First-principles data

L10 GaTi, neutral O interstitial, Ga-rich environment, 32 atoms per supercell; SevenNet-0 (machine-learned potential); defect formation enthalpy ΔHf: -3.02 eV
YSc2N3 (yttrium scandium nitride) (space group Immm); LDA; formation energy per atom: -2.27 eV/atom
NaBiF2Br2 (space group P4mm), neutral Na vacancy, under +2% of biaxial strain in the (001) plane, 24-atom cell, from the pure elements; PET-OMat-S (machine-learned potential); defect formation enthalpy ΔHf: 3.95 eV
intermetallic CoFe (space group Cmmm); GGA-PBE; theoretical energy band gap: 0.00 eV [measured: CoFe (phase not stated): band gap = 0 eV (metallic, no gap)]
intermetallic AlCu (space group P-1); GGA-PBEsol; mean density of states in a window of roughly ±0.4 eV centred on EF: 0.210 states/eV per atom
WMoTe4 (space group C2/m), sheet, 1 layer; rev-vdW-DF2; electron affinity χ: 3.94 eV
intermetallic NiCuAl2 (110) (space group P4/mmm), 4.1-Å-thick slab; GGA-PBEsol; mean density of states in a window of roughly ±0.2 eV centred on EF: 0.366 states/eV per atom
SeTe3W2 (space group P3m1); LAK; theoretical widest band gap in the vicinity of the Fermi level: 0.948 eV; theoretical E_gap (HOMO-LUMO): 0.948 eV